First-principles data

compound; space group; case; theory; remark; result
TiPtSi; F-43m; at 12 GPa; PBEsol on HSE06 bands + SOC; -; "directionally averaged electron mobility at 300 K 337.9 cm² V⁻¹ s⁻¹; one-third of the trace of the hole mobility tensor at 300 K 70.31 cm² V⁻¹ s⁻¹"
NiAs-type ScTe; -; -; DFT-HSE06; -; calculated band gap 0.00 eV
AgInAt₄; I-4; -; PET-MAD-S 1.6 (machine-learned potential); -; volume per atom 42.5 Å^3/atom
Sc₄In₂C; I4/mmm; -; r2SCAN+rVV10; -; volume per atom 21.2 Å^3/atom
CsCaCl₃; P4/mbm; -; DFT-PBEsol; -; formation energy from the elements -2.36 eV/atom
Cd₃SSeTe; Cm; -; DFT (LDA); -; wavenumber of the lowest-lying optical phonon at the Brillouin zone centre (negative if imaginary) 37.83 cm⁻¹
ordered SrGaAlTe₀.₅S₃.₅; Cm; -; DFT-PBEsol; -; ε(0) 10.0
TiPt₆Pd; P4/mmm; +2% biaxial strain in the (001) plane, other dimensions held; DFT-HSE06; -; "density of states N(E) averaged over approximately EF ± 0.2 eV 0.708 states/eV per atom; total energy per atom referenced to zero strain 18.92 meV atom⁻¹; average in-plane stress (σxx + σyy)/2 (tensile > 0) 9.516 GPa"
Zr₆AlGa₂N₃; C2/m; -; DFT-PBEsol; -; "density of states N(E) averaged over approximately EF ± 0.4 eV 0.369 states/eV per atom; Voigt–Reuss–Hill shear modulus 82.34 GPa; VRH Young's modulus 208.9 GPa; highest phonon frequency at q = 0 for the cell used in the calculation 528.5 cm⁻¹; formation energy referenced to the R-3m phases of Zr₂GaN and Zr₂AlN 3.349 meV atom⁻¹; Poisson's ratio (Voigt–Reuss–Hill average) 0.268"
YGaOSe₂; P4/nmm; on the lattice of YInOSe2; DFT-HSE06; -; calculated direct band gap 1.456 eV
Mg2Sn2Se3Te; Cm; -2% biaxial strain in the (100) plane; DFT-r2SCAN; -; wavenumber of the lowest-lying optical phonon at the Brillouin zone centre (negative if imaginary) 50.38 cm⁻¹
ordered Mg₀.₂₅Cd₀.₂₅Zn₀.₅Te; Amm2; -; optB88-vdW; -; formation energy from the elements -0.62 eV/atom
Rh3Ir; Pm-3m; +1.5% uniaxial strain along [001]; GAM; -; "density of states N(E) averaged over approximately EF ± 0.2 eV 1.497 states/eV per atom; average vF 4.364 10⁵ m/s; total energy per atom referenced to zero strain 2.696 meV atom⁻¹; uniaxial stress σ (positive in tension) 4.433 GPa"
Li₃VO₄; P-43m; -; DFT-r2SCAN; -; "mass per unit volume 2.695 g/cc; average nearest-neighbor distance 1.810 Å; a-axis length 4.373 Å; Li-site bond length averaged over the 4 nearest neighbours 1.958 Å"
VRhSb; F-43m; -; DFT (LDA); -; "density of states N(E) averaged over approximately EF ± 0.2 eV 0.901 states/eV per atom; average vF 1.736 10⁵ m/s; spin polarisation near the Fermi level 98.17 %; maximum local spin moment 1.030 μB"
Rb₂ZnGeSe₄; I-42m; -; DFT-PBEsol; -; "wavenumber of the lowest-lying optical phonon at the Brillouin zone centre (negative if imaginary) 53.17 cm⁻¹; ⟨ε∞⟩ 5.717; isotropically averaged refractive index n(λ → ∞) 2.391; ne − no 0.334"
Sr2Mn2OS2F2; I4/mmm; -; DFT-HSE06; -; wavenumber of the lowest-lying optical phonon at the Brillouin zone centre (negative if imaginary) 59.15 cm⁻¹
ZnHfN₂; I-42d; +2.4% biaxial strain in the (001) plane, other dimensions held; GW (G₀W₀@HSE06); -; calculated band gap 3.43 eV
TiVGe₄; F222; -; DFT-HSE06; -; formation energy from the elements -0.29 eV/atom
YV₂Ga₂; I4/mmm; at 10 GPa; DFT-HSE06; -; calculated band gap 0.00 eV
Ga₅N₂P₂As; Imm2; -; EV93; doubtful; "⟨ε∞⟩ 9.741; isotropically averaged refractive index n(λ → ∞) 3.121"
MgCd2AsClI2; Pm; -; DFT-PBEsol; -; wavenumber of the lowest-lying optical phonon at the Brillouin zone centre (negative if imaginary) 25.27 cm⁻¹
PtMn₃B₂; Fmm2; -; DFT-PBEsol; -; magnetic moment per atom 0.69 μ_B/atom
ZnGaSnBi₂Sb; Imm2; -; DFT (LDA); doubtful; density of states N(E) averaged over approximately EF ± 0.4 eV 0.176 states/eV per atom
NbO; Pm-3m; +1% uniaxial strain along [111], other dimensions held; DFT-r2SCAN; -; wavenumber of the lowest-lying optical phonon at the Brillouin zone centre (negative if imaginary) 126.7 cm⁻¹
SrHfCu₄Al₂; P-6m2; -; DFT-HSE06; -; density of states N(E) averaged over approximately EF ± 0.2 eV 0.353 states/eV per atom
BaZrPt; P4/nmm; -; MACE-MPA-0 (machine-learned potential); -; "elastic constant C44 14.78 GPa; Poisson's ratio (Voigt–Reuss–Hill average) 0.298; isotropic aggregate VP 2.814 km s⁻¹; shear sound speed (polycrystalline) 1.509 km s⁻¹; θD^el 161.5 K"
ordered GaTe₀.₁₂₅Se₀.₈₇₅; P3m1; +1.5% uniaxial strain along [11-20], other dimensions held; PET-MAD-S 1.6+D3(BJ) (machine-learned potential); without LO-TO splitting; highest optical phonon frequency at Γ 305 cm⁻¹
La2PtPdP2; P-6m2; -; HSE12s; -; density of states N(E) averaged over approximately EF ± 0.2 eV 0.222 states/eV per atom
BaZnOSe; P3m1; -; DFT-PBEsol; doubtful; mh* (harmonic average over directions) 0.342 m_0
L12 PtNi₃; -; -1% biaxial strain in the (110) plane; MEAM (force field); -; "total energy per atom referenced to zero strain 2.764 meV atom⁻¹; average in-plane stress (σxx + σyy)/2 (tensile > 0) -3.732 GPa"
zircon-type BNbO₄; -; -; DFT-PBEsol; -; "Voigt–Reuss–Hill shear modulus 154.7 GPa; VRH Young's modulus 390.6 GPa; elastic constant C11 538.0 GPa; elastic constant C12 38.98 GPa; elastic constant C13 186.6 GPa"